According to r²SCAN, LaRuSi in P4/nmm has an elastic constant (C11) of 191 GPa, an elastic constant (C12) of 75.9 GPa, an elastic constant (C13) of 35.1 GPa, an elastic constant (C33) of 64.2 GPa, an elastic constant (C44) of 22.2 GPa and an elastic constant (C66) of 99.1 GPa. According to r²SCAN, Er3CoSi3 in C2/m has an elastic constant (C11) of 200 GPa, an elastic constant (C12) of 64.1 GPa, an elastic constant (C13) of 45.3 GPa, an elastic constant (C22) of 198 GPa, an elastic constant (C23) of 57.1 GPa and an elastic constant (C33) of 201 GPa. According to r²SCAN, Si7C in P-43m has an elastic constant (C11) of 197 GPa, an elastic constant (C12) of 70.5 GPa and an elastic constant (C44) of 97.5 GPa. According to r²SCAN, cubic Ca3AsN has an elastic constant (C11) of 153 GPa, an elastic constant (C12) of 23.3 GPa and an elastic constant (C44) of 52.4 GPa. At the r²SCAN level, Ca2Ag3Sn2 in C2/m shows an elastic constant (C44) of 33.9 GPa, an elastic constant (C55) of 22.0 GPa, an elastic constant (C66) of 24.7 GPa, an elastic constant (C15) of 3.2 GPa, an elastic constant (C25) of -6.8 GPa and an elastic constant (C35) of 6.7 GPa. At the r²SCAN level, Sc2HfAg in P4/mmm shows an elastic constant (C11) of 144 GPa, an elastic constant (C12) of 33.3 GPa, an elastic constant (C13) of 64.1 GPa, an elastic constant (C33) of 113 GPa, an elastic constant (C44) of 50.4 GPa and an elastic constant (C66) of 22.9 GPa. At the r²SCAN level, hexagonal PuH3 in P63/mmc shows an elastic constant (C11) of 189 GPa, an elastic constant (C12) of 51.0 GPa, an elastic constant (C13) of 8.6 GPa, an elastic constant (C33) of 174 GPa and an elastic constant (C44) of 34.7 GPa. At the r²SCAN level, YNi5Si2 in Immm shows an elastic constant (C11) of 233 GPa, an elastic constant (C12) of 111 GPa, an elastic constant (C13) of 127 GPa, an elastic constant (C22) of 333 GPa, an elastic constant (C23) of 87.6 GPa and an elastic constant (C33) of 271 GPa.